Computed values

We ran DFT (r2SCAN) on the recoil ejection of F from the surface of silicon (100) (clean p(2×2) asymmetric-dimer starting surface, HF uptake 6.8 nm⁻²) (fluorine at the very top of the slab, attached through 1 F–Si bond, recoiling perpendicularly outward, 0 K, 1.18 nm² cell) (remark: Bader's method divides the host's own bonds unreliably) and found that its mean Bader charge of the Si bonded to it (before the kick) is 2.22 e.